Computed values

compound & symmetry & theory & result \\
\hline
rhombohedral In2Zn7Te9 & R3m & r2SCAN & crystal density 5.79 g/cm³; energy above the convex hull of competing phases 34 meV per atom; E_coh per atom 2.49 eV/atom; Fermi-level density of states 0.06 per eV per atom \\
orthorhombic UInTlS3 & Cmcm & r2SCAN+rVV10 & crystal density 6.54 g/cm³; energy above the convex hull of competing phases 121 meV per atom; E_coh per atom 4.41 eV/atom \\